natrochalcite-type NaNi$_2$Mo$_2$O$_{10}$H$_3$ by r²SCAN+U → principal component of the electric field gradient at the sodium site 0.91 ×10²¹ V/m², Na-site field-gradient asymmetry parameter 0.54, abs(C$_Q$) for Na 2.30 MHz, position of the highest-frequency peak in the sodium NQR spectrum 1.20 MHz, principal component of the electric field gradient at the nickel site -2.40 ×10²¹ V/m², Ni-site field-gradient asymmetry parameter 0.66
cubic AgBi$_5$Te$_8$ (#216) by r²SCAN+rVV10 → modulus of elasticity in shear 4.9 GPa, Young's modulus 14.1 GPa, Poisson's ratio σ 0.44, density 6.87 g/cm³, bulk modulus 42.2 GPa, elastic anisotropy index Aᵁ 0.44
HfWMn4 (F-43m) by r2SCAN → B$_0$ 115 GPa
hexagonal YAuGa (#194) by r2SCAN → lightness in the CIE L*a*b* color space 76, a* coordinate in CIELAB color space 0.00, CIELAB b* 14, CIELAB chroma C* 14
tetragonal CaPd$_4$As$_3$ (#123) by r2SCAN → calculated electronic band gap 0.00 eV
antiperovskite SrPt$_3$P by r2SCAN → average Bader volume of Sr 16.1 Å3, average Bader volume of Pt 20.7 Å3, average Bader volume of P 13.9 Å3
NASICON-type MnTi$_4$(PO$_4$)$_6$ by r²SCAN+U shifted to the HSE06 gap → RI at 589 nm (polarization ⊥ c) 1.88, refractive index n in the crystallographic c direction at λ = 589 nm 1.87
trigonal NaCaScBr$_6$ (#163) by r²SCAN+rVV10 → electron occupation of the 3d subshell per scandium atom 1.5, electron occupation of the 4p subshell per bromine atom 5.6, occupied Br 4p band center relative to the valence band maximum -1.42 eV
tetragonal Cs$_2$Pb(NO$_3$)$_2$Cl$_2$ (#141) by r2SCAN → B$_0$ 24 GPa
Sr2Rh2Cu (Immm) by r2SCAN → second-order elastic constant C$_{44}$ 22.0 GPa, second-order elastic constant C$_{55}$ 21.9 GPa, second-order elastic constant C$_{66}$ 38.8 GPa
monoclinic K$_3$Eu(AsO$_4$)$_2$ (#11) by r2SCAN → shortest As–O distance 1.67 Å, shortest Eu–O distance 2.30 Å, shortest K–O distance 2.56 Å
triclinic AgRuBrCl$_6$ (#1) by HSE06 → calculated direct gap E$_g$^dir 1.34 eV